According to r2SCAN, Ni8In2Sb (C2/m, #12) has a field gradient Vzz (In) of 4.51 ×10²¹ V/m², a field gradient's asymmetry (In) of 0.73, a quadrupole coupling size (In) of 84.1 MHz, a highest NQR line (In) of 13.4 MHz, a field gradient Vzz (Sb) of -4.95 ×10²¹ V/m² and a field gradient's asymmetry (Sb) of 0.42. According to r2SCAN, SmOF (Pnma, #62) has a field gradient Vzz (O) of -0.74 ×10²¹ V/m², a field gradient's asymmetry (O) of 0.89, a quadrupole coupling size (O) of 0.456 MHz, a highest NQR line (O) of 0.123 MHz, a field gradient Vzz (F) of -1.36 ×10²¹ V/m² and a field gradient's asymmetry (F) of 0.42. According to r2SCAN+rVV10, K4Au2BiAs (Amm2) has a field gradient Vzz (Bi) of -35.9 ×10²¹ V/m², a field gradient's asymmetry (Bi) of 0.05, a quadrupole coupling size (Bi) of 366 MHz, a highest NQR line (Bi) of 61.0 MHz, a field gradient Vzz (As) of -10.2 ×10²¹ V/m² and a field gradient's asymmetry (As) of 0.23. According to r2SCAN, Ra3CaF8 (I4/mmm, #139) has a field gradient Vzz (Ca) of 0.04 ×10²¹ V/m², a field gradient's asymmetry (Ca) of 0.00, a quadrupole coupling size (Ca) of 0.040 MHz, a highest NQR line (Ca) of 0.009 MHz, a field gradient Vzz (F) of 1.53 ×10²¹ V/m² and a field gradient's asymmetry (F) of 0.25. At the r2SCAN level, CuBe2GaSe4 (I-42m, #121) shows a field gradient Vzz (Cu) of -0.47 ×10²¹ V/m², a field gradient's asymmetry (Cu) of 0.00, a quadrupole coupling size (Cu) of 2.49 MHz, a highest NQR line (Cu) of 1.24 MHz, a field gradient Vzz (Be) of 0.096 ×10²¹ V/m² and a field gradient's asymmetry (Be) of 0.00. According to r2SCAN, Ce(AsO4)F (Pnma, #62) has a field gradient Vzz (Ce) of -13.7 ×10²¹ V/m², a field gradient's asymmetry (Ce) of 0.94, a field gradient Vzz (As) of 4.45 ×10²¹ V/m², a field gradient's asymmetry (As) of 0.24, a quadrupole coupling size (As) of 33.5 MHz and a highest NQR line (As) of 16.9 MHz. According to r2SCAN+U, CaCu2F6 (C2/m, #12) has a field gradient Vzz (Ca) of 3.18 ×10²¹ V/m², a field gradient's asymmetry (Ca) of 0.10, a quadrupole coupling size (Ca) of 3.13 MHz, a highest NQR line (Ca) of 0.671 MHz, a field gradient Vzz (Cu) of -21.9 ×10²¹ V/m² and a field gradient's asymmetry (Cu) of 0.73. According to r2SCAN, CaYCo4 (F-43m) has a field gradient Vzz (Ca) of 0.00 ×10²¹ V/m², a field gradient Vzz (Y) of 0.00 ×10²¹ V/m², a field gradient Vzz (Co) of -1.59 ×10²¹ V/m², a field gradient's asymmetry (Co) of 0.00, a quadrupole coupling size (Co) of 16.1 MHz and a highest NQR line (Co) of 3.45 MHz.